A Si atom (bonded to 1 H at 1.46 Å, 1 O at 1.66 Å and 2 Si at 2.37 to 2.38 Å; bonded to the added H; 2.6 Å into the Si from the interface) at a regular Si-Si bond with added H and NH2 (charge 0; 0.4 Å into the Si from the interface) in a stack of SiO2 on Si(001) (model 2) was studied in PBEsol ΔSCF on HSE06 geometries (remark: atoms' shifts narrowly missed their lab check; one small model of the interface; the frozen core made Si's shifts 12% too large in test molecules), where its binding-energy shift of the Si 2p photoemission line from its mean position in the defect-free Si interior equals 0.84 eV, its ΔE_init(Si 2p) relative to the mean binding energy inside the defect-free Si equals 0.31 eV and its final-state shift ΔEFS(Si 2p) from the mean line inside defect-free Si equals 0.53 eV.